{"formula": "gaseous Te(OH)(OMe)", "case": "name: hydroxo(methoxo)tellurium", "xc": "ωB97X-D3(BJ)", "shortest central atom–ligand distance d(Te–O) [Å]": 1.935, "maximum Te–O distance (central atom to ligand) [Å]": 1.948, "angle subtended at Te by two O atoms [deg]": 98}
{"formula": "gaseous Te(OH)(OEt)⁻", "case": "doublet, anion of: ethoxo(hydroxo)tellurium", "xc": "ωB97X-D3(BJ)", "shortest central atom–ligand distance d(Te–O) [Å]": 2.137, "maximum Te–O distance (central atom to ligand) [Å]": 2.156, "angle subtended at Te by two O atoms [deg]": 168}
{"formula": "gaseous TeO2F2⁺", "case": "doublet, cation of: difluorodioxotellurium", "xc": "ωB97X-D3(BJ)", "shortest central atom–ligand distance d(Te–O) [Å]": 1.742, "maximum Te–O distance (central atom to ligand) [Å]": 1.898, "Te–F distance (center to ligand) [Å]": 1.808, "angle subtended at Te by two F atoms [deg]": 97, "smallest ∠(F–Te–O) [deg]": 100, "largest F–Te–O bond angle [deg]": 118}
{"formula": "gaseous Te(OH)(OMe)⁻", "case": "doublet, anion of: hydroxo(methoxo)tellurium", "xc": "ωB97X-D3(BJ)", "shortest central atom–ligand distance d(Te–O) [Å]": 2.140, "maximum Te–O distance (central atom to ligand) [Å]": 2.151, "angle subtended at Te by two O atoms [deg]": 172}
{"formula": "gaseous TeO2Cl⁺", "case": "singlet, rearranged, cation of: chlorodioxotellurium", "xc": "ωB97X-D3(BJ)", "Te-O distance (min.) [Å]": 1.735, "r(Te-Cl) [Å]": 3.009}